First-principles data

detailed balance with unit sticking on optB88-vdW//rev-vdW-DF2 predicts that Ti(N(CH3)2)4 adsorbed on Al-terminated γ-TiAl(110) (remark: the same calculation in rev-vdW-DF2 missed its lab check on binding energies) has a log10 k_des(200 °C) in s⁻¹ of 5.1, a log10 k_des(300 °C) in s⁻¹ of 8.1 and a log10 k_des(400 °C) in s⁻¹ of 10.2.